* tetragonal CrHf₂N₃ (I4/mmm, tetragonal), (001) surface plane, 6.6 Å film: HSE06 hybrid DFT work function 2.07 eV
* cubic InCuPdTi (F4̄3m, cubic), (110) surface plane, 6.7 Å film: DFT-LDA work function 4.47 eV
* SnBeSb₂, film, in (110) orientation,, about 11 Å thick (on the ordered crystal's own axes), with Bi for the outermost Sb: optB86b-vdW work function 4.39 eV
* monoclinic Ni₃Sb₂As₂ (P2₁/c, monoclinic), (010) surface plane, 6.4 Å film: r2SCAN+rVV10 work function 4.88 eV
* CrPd2O6 (C2/m), sheet, 3 layers: r2SCAN+rVV10 work function 7.72 eV
* Y6C2N (C2/m), (010) surface, 3.5 Å film: DFT (PBEsol) work function 2.83 eV
* cubic ReK₃H₆ (Fm3̄m, cubic), (110) surface plane, 9.0 Å film: optB88-vdW work function 1.70 eV
* PtPdCu2 (Fm-3m), (110) surface, 8.4 Å film: DFT (PBEsol) work function 5.33 eV
* CaFAt, substitutional Na on the Ca site in a sheet, 1 in 8: HISS (remark: doubtful) work function 6.43 eV
* La₂GdO₃, film, in (101̄0) orientation,, about 9 Å thick (on the ordered crystal's own axes): r2SCAN meta-GGA work function 3.13 eV
* tetragonal SnAg₄ (I4/m, tetragonal), (110) surface plane, 4.6 Å film: r2SCAN meta-GGA work function 3.95 eV
* tetragonal Ni₄Pt₅Co (P4/mmm, tetragonal), (110) surface plane, 7.6 Å film: HSE06 hybrid DFT (remark: doubtful) work function 4.79 eV
* rhombohedral Co₅Rh₂ (R3̄m, rhombohedral), (112̄0) surface plane, 6.4 Å film: DFT (PBEsol) work function 4.56 eV
* orthorhombic Ni₅Ir (Amm2, orthorhombic), (010) surface plane, 6.4 Å film: DFT-LDA work function 4.53 eV
* tetragonal CoWZrSi₂ (I4̄m2, tetragonal), (100) surface plane, 3.7 Å film: DFT (PBEsol) work function 4.32 eV
* tetragonal W₅Ta₄Ti (P4/mmm, tetragonal), (101) surface plane, 9.4 Å film: DFT (PBEsol) work function 4.07 eV